Calculated properties

With r2SCAN on r2SCAN+rVV10 geometries, we obtain for one H2 molecule in vitreous MgAl2O4 (energetically preferred site in one glass model, centered 2.46 Å from the nearest atom of the unperturbed network, closest approach H–O at 2.40 Å) (remark: not checked against measurements; a learned potential made the glass) a solution energy (relative to the free gas, negative if bound) of 0.31 eV.

Calculations on gaseous Hf(OMe)4(py) (name: tetramethoxo(pyridine)hafnium) with binary-encounter-Bethe (BEB) theory on Hartree-Fock orbitals with an ωB97M-V threshold (remark: not checked against measurements) yield a peak value of the total electron ionisation cross-section Q_ion of 33.8 Å² and an electron energy at the peak of the ionisation cross section of 82 eV.

With HSE06 on r2SCAN geometries, we obtain for AlAs:O (F-43m, [O] = 1.4×10²¹ cm⁻³, 6.25% of the As sublattice) (periodic impurity array (q = 0), undoped r2SCAN latt. params., site sym. 3m, w/o SOC) (remark: not checked against measurements) a calculated average majority-spin in-gap impurity band energy relative to the VBM of 1.09 eV, a calculated lower edge of the majority-spin in-gap impurity band relative to the VBM of 0.65 eV, a calculated highest energy of the dopant-induced gap band in the majority spin channel with respect to the VBM of 1.17 eV, an electron occupancy of the in-gap impurity band in the majority-spin channel of 100 %, a proportion of the impurity-induced majority-spin gap states residing on oxygen of 12 % and a degree of localisation of the majority-spin in-gap impurity band on the atoms neighbouring O of 36 %.

With DFT-HSE06, we obtain for Ge_Al–Zn_Al in wurtzite AlN (charge +1, spin 1/2, about C1 symmetry, nucleus: Ge with 4 N at 1.83 to 1.88 Å, part of the defect, 3.76 Å from the atom with the most spin) (remark: the isotropic part lacks core polarization) a ⁷³Ge hyperfine principal value A_1 (ordered by increasing magnitude) of 0.69 MHz, a ⁷³Ge principal hyperfine coupling constant of intermediate magnitude of 0.82 MHz and a principal component of A(⁷³Ge) with the largest absolute value of 0.89 MHz.

Calculations on the band of the Si-O stretch of OH bonded to Si (one mode per cell) at the reacting site after the step O-H* + SiMe3Cl → O-SiMe2Cl* + CH4 on OH-terminated amorphous SiO2 (4.1 OH nm⁻²) (1.5 nm² per periodic cell) with DFT-PBEsol (remark: one small patch, and a learned potential made the glass; the product may have lower forms) yield a ⟨d⟩ of the stretching bonds of 1.638 Å.

Calculations on the band of the antisymmetric C-H stretch of CH3 bonded to Pt (6 modes per cell) at the reacting site after the step Pt(MeCp)Me3 → C9H15Pt* + H* (Pt(MeCp)Me3 dissociates at a C-H bond of the ring's methyl) on Ir(111), with a quarter layer of O in fcc hollows (2×2) (1.0 nm² per periodic cell) with rev-vdW-DF2 (remark: not checked against measurements; the product may have lower forms) yield a surface-normal component of the infrared intensity per cell of 35 km/mol.

Calculations on a freestanding Hf0.5Zr0.5O2 membrane with (-111) faces and 6 cation layers, derived from the monoclinic P21/c polymorph (Hf and Zr in alternate planes, bare, doped with 1 La for Hf and 1 F for O per 44 Å² cell, dopants in the outermost cation layer) with r2SCAN on r2SCAN+rVV10 geometries (remark: not checked against measurements) yield a La substitution energy, hexagonal La2O3 and HF consumed and monoclinic HfO2 and H2O produced of -2.357 eV per La and a change in E_vac(dopant side) − E_vac(far side) due to doping of -0.91 eV.

With DFT-r2SCAN, we obtain for an O atom (bonded to 1 Ga and 3 Zn at 1.93 to 2.06 Å) in Ga-Zn-O in the amorphous phase (Ga:Zn at. ratio 1:2) (quenched sample no. 4, free of defects) (remark: such values missed their lab check; a learned potential made the glass) a ¹⁷O C_Q of -1.94 MHz and an EFG tensor asymmetry of 0.78.

With LC-ωPBE-D3(BJ)/SMD//B3LYP-D4, we obtain for the aqueous cleavage of the Ge-O bond of Ge(OH)-OGeOH (a cluster model of GeO) by acid hydrolysis with H3O⁺ (3 further explicit waters, etchant at 1 mol/L, associative path) (remark: this method missed its lab check; in ωB97M-V/SMD it lies below a neighboring minimum, so is no barrier from that side) a ΔG(TS3, Ge–O formation) vs. separated reactants at 25 °C of 18.0 kJ/mol and a Gibbs free energy of the fourth transition state (Ge-O bond cleavage) relative to the separated reactants at 25 °C of 15.2 kJ/mol.

With DFT-HSE06, we obtain for Ti on Hf's site next to interstitial H in HfO2 (space group Pca21) (charge 0, spin 1/2, about C1 symmetry, nucleus: Hf with 7 O at 2.04 to 2.23 Å, 3.32 Å from the atom with the most spin) (remark: hardly checked against measurements for such a metal; the electron may be partly the host's own; the isotropic part lacks core polarization) a ¹⁷⁷Hf principal hyperfine coupling constant (smallest in magnitude) of 6.52 MHz, an intermediate-magnitude principal value of the ¹⁷⁷Hf hyperfine tensor of 6.87 MHz and a largest-magnitude principal value of the ¹⁷⁷Hf hyperfine tensor of 7.13 MHz.

With DFT-HSE06, we obtain for interstitial In near the interface of amorphous HfO2 on amorphous InGaZn4O7 (0.4 Å into the amorphous HfO2 from interface 1, bonded to 4 O at charge +3, bonded to 3 O at charge +1) (remark: one site in one model; shallow levels aren't counted; includes a wider rearrangement of the stack; its depth differs with its charge) a thermodynamically stable charge state for all Fermi levels in the gap of amorphous InGaZn4O7 of 3 e.

With r2SCAN+rVV10, we obtain for t-Hf0.5Zr0.5O2:Ba (P42/nmc) with 6.25% Ba on the cation sublattice and 3.12% charge-compensating V_O on the O sublattice (ε_xx = ε_yy = 0% referred to the polar phase's (111) plane, this phase's own lowest-energy orientation, one SQS realization, Hf15Zr15Ba2O62) (remark: the tetragonal cell is distorted, and is tetragonal only on average) a CN_eff(O) of 3.3 and an average bond distance of O to its bonded neighbors of 2.149 Å.